First-principles data

## ordered Sn$_{0.5}$Ge$_{0.5}$O$_{2}$ in I$\bar{4}$m2
r²SCAN0 results
computed E$_{g}$^dir: 4.942 eV